Simulation summary

We ran r2SCAN+rVV10 on P63/mmc Co(10-10) on F-43m BeTe(110) (remark: this method failed a lab check: work of separation) and found that its work of separation is 1.39 J/m².
We ran r2SCAN+rVV10 on monoclinic BiO2(111) with an orthorhombic YF3(101) overlayer and found that its work of separation is 0.894 J/m², its shortest distance across is 2.20 Å and its interface dipole is -0.0836 eV.
We ran r2SCAN+rVV10 on I-42d ZnGeP2(100) on Pna21 CdP2(100) and found that its work of separation is 1.11 J/m², its shortest distance across is 2.29 Å and its interface dipole is 0.0262 eV.
We ran r2SCAN+rVV10 on trirutile ZnSb2O6(100) with a bcc Na(100) overlayer (remark: this method failed a lab check: work of separation) and found that its work of separation is 2.29 J/m².
We ran r2SCAN+rVV10 on orthorhombic Li2PdO2(011) with a hexagonal Ti(0001) overlayer (remark: this method failed a lab check: work of separation) and found that its work of separation is 5.05 J/m².
When tetragonal GeO2(100) with a TiO2(110) (P42/mnm) overlayer, lattice match 3 is calculated with r2SCAN+rVV10, the work of separation is 0.311 J/m², the shortest distance across is 2.12 Å and the interface dipole is -0.815 eV.
We ran r2SCAN+rVV10 on cubic TiNiSn(110) with a cubic CdS(110) overlayer and found that its work of separation is 2.12 J/m², its shortest distance across is 2.23 Å and its interface dipole is 0.309 eV.
We ran r2SCAN+rVV10 on cubic ZrN(100) with a bcc Nb(100) overlayer and found that its work of separation is 4.57 J/m², its shortest distance across is 2.19 Å and its contact potential is 1.63 eV.
We ran r2SCAN+rVV10 on tetragonal Rb2HgO2(101) with a tetragonal K2HgO2(001) overlayer, lattice match 2 and found that its work of separation is 0.382 J/m², its shortest distance across is 2.63 Å and its interface dipole is 0.126 eV.
When cubic TiC(100) with a bcc V(100) overlayer, lattice match 2 is calculated with r2SCAN+rVV10, the work of separation is 3.59 J/m², the shortest distance across is 2.06 Å and the contact potential is -0.838 eV.
When rhombohedral Sb(0001) with a cubic NbC(100) overlayer is calculated with r2SCAN+rVV10, the work of separation is 0.696 J/m², the shortest distance across is 2.91 Å and the contact potential is -0.624 eV.
We ran r2SCAN+rVV10 on cubic BaSe(100) with a hexagonal TaS2(0001) overlayer (remark: this method failed a lab check: work of separation) and found that its work of separation is 0.511 J/m².
When Fm-3m CaO(100) on P2/c ScNbO4(11-1) is calculated with r2SCAN+rVV10, the work of separation is 1.06 J/m², the shortest distance across is 1.97 Å and the interface dipole is -2.46 eV.
We ran r2SCAN+rVV10 on Cmcm Nb2B3(010) on R-3m KLaO2(0001) (remark: this method failed a lab check: work of separation) and found that its work of separation is 0.256 J/m².
When rhombohedral MoS2(0001) with a hexagonal BeO(0001)A overlayer is calculated with r2SCAN+rVV10, the work of separation is 0.377 J/m², the shortest distance across is 3.02 Å and the interface dipole is 0.0747 eV.
We ran r2SCAN+rVV10 on Fm-3m SrF2(111) on I41/amd TbPO4(100) and found that its work of separation is 0.994 J/m², its shortest distance across is 2.14 Å and its interface dipole is 0.0504 eV.
We ran r2SCAN+rVV10 on monoclinic Te2O5(10-1) with a cubic Rb2O(111) overlayer and found that its work of separation is 0.880 J/m², its shortest distance across is 2.69 Å and its interface dipole is -4.95 eV.
When orthorhombic ZrPtGe(001) with a fcc Pt(110) overlayer, lattice match 3 is calculated with r2SCAN+rVV10, the work of separation is 4.44 J/m², the shortest distance across is 2.42 Å and the contact potential is 0.972 eV.
When cubic NaBr(100) with a cubic Ir(100) overlayer is calculated with r2SCAN+rVV10 (remark: this method failed a lab check: work of separation), the work of separation is 0.655 J/m².
We ran r2SCAN+rVV10 on tetragonal Rb2CaH4(001) with a cubic PbTe(100) overlayer, lattice match 2 and found that its work of separation is 0.296 J/m², its shortest distance across is 2.16 Å and its interface dipole is 1.47 eV.
When β-KBiS2(10-14) with a cubic TiN(100) overlayer is calculated with r2SCAN+rVV10 (remark: this method failed a lab check: work of separation), the work of separation is 0.888 J/m².
We ran r2SCAN+rVV10 on cubic ZnS(100) with a tetragonal CuAl2(211) overlayer (remark: this method failed a lab check: work of separation) and found that its work of separation is 0.953 J/m².
We ran r2SCAN+rVV10 on M-LiTa3O8(110) with a fcc Au(110) overlayer (remark: this method failed a lab check: work of separation) and found that its work of separation is 0.479 J/m².
When R-3m PdCoO2(01-15) on Fd-3m LaRu2(111), fit 2 is calculated with r2SCAN+rVV10, the work of separation is 3.68 J/m², the shortest distance across is 2.28 Å and the contact potential is 2.54 eV.